{"compound": "intermetallic NbNi2", "space_group": "I4/mmm, No. 139", "method": "MACE-MPA-0 (machine-learned potential)", "shear modulus (Hill average) [GPa]": 73.87, "Young's modulus (Hill average) [GPa]": 195.8, "elastic constant C11 [GPa]": 216.6, "elastic constant C12 [GPa]": 184.8, "elastic constant C13 [GPa]": 125.0, "elastic constant C33 [GPa]": 397.3}
{"compound": "ordered Zr0.5Ti0.5V5", "space_group": "C2/m, No. 12", "method": "PET-OMat-S (machine-learned potential)", "shear modulus (Hill average) [GPa]": 17.59, "Young's modulus (Hill average) [GPa]": 50.66, "highest zone-centre vibration of the computed cell [cm⁻¹]": 259.7, "Poisson's ratio (Hill average)": 0.440, "longitudinal speed of sound in a polycrystal [km/s]": 5.143, "transverse speed of sound in a polycrystal [km/s]": 1.688}
{"compound": "Hg4SSe2Te", "space_group": "P3m1", "method": "PBEsol", "shear modulus (Hill average) [GPa]": 13.46, "Young's modulus (Hill average) [GPa]": 37.02, "elastic constant C11 [GPa]": 67.80, "elastic constant C12 [GPa]": 43.09, "elastic constant C13 [GPa]": 35.14, "elastic constant C33 [GPa]": 81.39}
{"compound": "vanadium nitride (V4N)", "space_group": "Cmmm, No. 65", "method": "PET-OMat-S (machine-learned potential)", "shear modulus (Hill average) [GPa]": 86.00, "Young's modulus (Hill average) [GPa]": 226.7, "Poisson's ratio (Hill average)": 0.318, "longitudinal speed of sound in a polycrystal [km/s]": 7.286, "transverse speed of sound in a polycrystal [km/s]": 3.766, "elastic Debye temperature [K]": 549.4}
{"compound": "Rh2GeSb", "space_group": "Pmc21", "method": "PET-OMAD-S (machine-learned potential)", "shear modulus (Hill average) [GPa]": 59.48, "Young's modulus (Hill average) [GPa]": 157.5, "Poisson's ratio (Hill average)": 0.324, "longitudinal speed of sound in a polycrystal [km/s]": 4.795, "transverse speed of sound in a polycrystal [km/s]": 2.445, "elastic Debye temperature [K]": 319.1}
{"compound": "AlSiCN", "space_group": "P3m1", "method": "r2SCAN", "shear modulus (Hill average) [GPa]": 158.4, "Young's modulus (Hill average) [GPa]": 382.4, "elastic constant C11 [GPa]": 471.0, "elastic constant C12 [GPa]": 119.3, "elastic constant C13 [GPa]": 79.44}
{"compound": "SrHfIr2Al", "space_group": "I-4m2", "method": "PET-MAD-S 1.6 (machine-learned potential)", "shear modulus (Hill average) [GPa]": 45.26, "Young's modulus (Hill average) [GPa]": 119.7, "elastic constant C11 [GPa]": 157.9, "elastic constant C12 [GPa]": 89.94, "elastic constant C13 [GPa]": 83.63, "elastic constant C33 [GPa]": 178.4}
{"compound": "strontium gold antimonide (Sr2AuSb)", "space_group": "Fm-3m, No. 225", "method": "LDA", "shear modulus (Hill average) [GPa]": 27.30, "Young's modulus (Hill average) [GPa]": 68.98, "elastic constant C11 [GPa]": 93.03, "elastic constant C12 [GPa]": 26.41, "elastic constant C44 [GPa]": 23.89}
{"compound": "Ba2Bi2O2Te2S", "space_group": "C2/m, No. 12", "method": "HSE12s", "shear modulus (Hill average) [GPa]": 20.85, "Young's modulus (Hill average) [GPa]": 52.82, "highest zone-centre vibration of the computed cell [cm⁻¹]": 542.5, "energy of mixing from Ba2Bi2O2S3 and Ba2Bi2O2Te3 in the C2/m structure [meV/atom]": -12.00, "Poisson's ratio (Hill average)": 0.267, "longitudinal speed of sound in a polycrystal [km/s]": 3.155}
{"compound": "intermetallic SrMgSn", "space_group": "Pnma, No. 62", "method": "r2SCAN", "shear modulus (Hill average) [GPa]": 30.48, "Young's modulus (Hill average) [GPa]": 72.90, "Poisson's ratio (Hill average)": 0.196, "longitudinal speed of sound in a polycrystal [km/s]": 4.319, "transverse speed of sound in a polycrystal [km/s]": 2.655, "elastic Debye temperature [K]": 282.2}
{"compound": "rubidium beryllium phosphide (Rb4BeP2)", "space_group": "R-3m, No. 166", "method": "PET-MAD-S 1.6 (machine-learned potential)", "shear modulus (Hill average) [GPa]": 6.97, "Young's modulus (Hill average) [GPa]": 18.45, "elastic constant C11 [GPa]": 28.24, "elastic constant C12 [GPa]": 13.04, "elastic constant C13 [GPa]": 8.56, "elastic constant C33 [GPa]": 40.36}
{"compound": "intermetallic Cr2WNi9", "space_group": "P-3m1, No. 164", "method": "MACE-MPA-0 (machine-learned potential)", "shear modulus (Hill average) [GPa]": 95.43, "Young's modulus (Hill average) [GPa]": 246.8, "highest zone-centre vibration of the computed cell [cm⁻¹]": 244.6, "energy of mixing from CrNi3 and WNi3 in the Pm-3m structure [meV/atom]": -29.32, "Poisson's ratio (Hill average)": 0.293, "longitudinal speed of sound in a polycrystal [km/s]": 5.791}
{"compound": "MgCdZn3S5", "space_group": "R3m", "method": "MACE-MPA-0 (machine-learned potential)", "shear modulus (Hill average) [GPa]": 24.48, "Young's modulus (Hill average) [GPa]": 64.89, "elastic constant C11 [GPa]": 95.62, "elastic constant C12 [GPa]": 48.04, "elastic constant C13 [GPa]": 38.62, "elastic constant C33 [GPa]": 116.5}
{"compound": "SnGe4Si", "space_group": "P3m1, No. 156", "method": "GFN1-xTB (tight binding)", "shear modulus (Hill average) [GPa]": 29.98, "Young's modulus (Hill average) [GPa]": 78.30, "elastic constant C11 [GPa]": 107.1, "elastic constant C12 [GPa]": 46.17, "elastic constant C13 [GPa]": 43.89, "elastic constant C33 [GPa]": 123.6}
{"compound": "Ag2LiInBr2Cl4", "space_group": "P1", "method": "PBEsol", "shear modulus (Hill average) [GPa]": 6.73, "Young's modulus (Hill average) [GPa]": 18.50, "Poisson's ratio (Hill average)": 0.373, "longitudinal speed of sound in a polycrystal [km/s]": 2.771, "transverse speed of sound in a polycrystal [km/s]": 1.245}
{"compound": "zirconium aluminum phosphide (Zr6Al2P)", "space_group": "P-62m, No. 189", "method": "PET-MAD-S 1.6 (machine-learned potential)", "shear modulus (Hill average) [GPa]": 44.72, "Young's modulus (Hill average) [GPa]": 117.0, "elastic constant C11 [GPa]": 161.3, "elastic constant C12 [GPa]": 57.96, "elastic constant C13 [GPa]": 84.37, "elastic constant C33 [GPa]": 135.7}
{"compound": "magnesium cadmium mercury selenide (MgCdHg2Se4)", "space_group": "I-42m, No. 121", "method": "PBEsol", "shear modulus (Hill average) [GPa]": 14.49, "Young's modulus (Hill average) [GPa]": 39.66, "elastic constant C11 [GPa]": 61.58, "elastic constant C12 [GPa]": 45.45, "elastic constant C13 [GPa]": 44.50}
{"compound": "Ba2SiGeO6", "space_group": "P21, No. 4", "method": "PBEsol", "shear modulus (Hill average) [GPa]": 27.51, "Young's modulus (Hill average) [GPa]": 71.19, "Poisson's ratio (Hill average)": 0.294, "longitudinal speed of sound in a polycrystal [km/s]": 4.428, "transverse speed of sound in a polycrystal [km/s]": 2.391}
{"compound": "Ta2V2CN3", "space_group": "Pm, No. 6", "method": "MACE-MPA-0 (machine-learned potential)", "shear modulus (Hill average) [GPa]": 112.2, "Young's modulus (Hill average) [GPa]": 299.6, "Poisson's ratio (Hill average)": 0.335, "longitudinal speed of sound in a polycrystal [km/s]": 6.500, "transverse speed of sound in a polycrystal [km/s]": 3.241, "elastic Debye temperature [K]": 501.5}
{"compound": "intermetallic Fe6Co2NiPd3", "space_group": "C2/m, No. 12", "method": "EAM (force field)", "shear modulus (Hill average) [GPa]": 48.70, "Young's modulus (Hill average) [GPa]": 132.2, "highest zone-centre vibration of the computed cell [cm⁻¹]": 269.7, "energy of mixing from Fe2NiPd and Fe2CoPd in the Cmmm structure [meV/atom]": 0.070, "Poisson's ratio (Hill average)": 0.357, "longitudinal speed of sound in a polycrystal [km/s]": 4.884}
{"compound": "La2AlGaO6", "space_group": "R-3", "method": "MACE-MPA-0 (machine-learned potential)", "remark": "doubtful: the cell is unstable against strain in DFT", "shear modulus (Hill average) [GPa]": 91.70, "Young's modulus (Hill average) [GPa]": 235.2, "Poisson's ratio (Hill average)": 0.282, "longitudinal speed of sound in a polycrystal [km/s]": 6.715, "transverse speed of sound in a polycrystal [km/s]": 3.697, "elastic Debye temperature [K]": 541.2}
{"compound": "Ta6Ge2P", "space_group": "P-62m, No. 189", "method": "PET-OMat-S (machine-learned potential)", "shear modulus (Hill average) [GPa]": 96.42, "Young's modulus (Hill average) [GPa]": 249.2, "elastic constant C11 [GPa]": 321.1, "elastic constant C12 [GPa]": 144.1, "elastic constant C13 [GPa]": 143.8, "elastic constant C33 [GPa]": 293.0}
{"compound": "barium strontium iron nitride (BaSrFe2N6)", "space_group": "Fm-3m, No. 225", "method": "r2SCAN", "remark": "doubtful", "shear modulus (Hill average) [GPa]": 77.08, "Young's modulus (Hill average) [GPa]": 192.7, "elastic constant C11 [GPa]": 238.2, "elastic constant C12 [GPa]": 73.71, "elastic constant C44 [GPa]": 73.81, "Poisson's ratio (Hill average)": 0.250}
{"compound": "ordered PbSe0.75S0.25", "space_group": "Pm-3m, No. 221", "method": "PBEsol", "shear modulus (Hill average) [GPa]": 30.00, "Young's modulus (Hill average) [GPa]": 76.16, "highest zone-centre vibration of the computed cell [cm⁻¹]": 97.58, "energy of mixing from PbSe and PbS in the Fm-3m structure [meV/atom]": 9.492, "Poisson's ratio (Hill average)": 0.269, "longitudinal speed of sound in a polycrystal [km/s]": 3.407}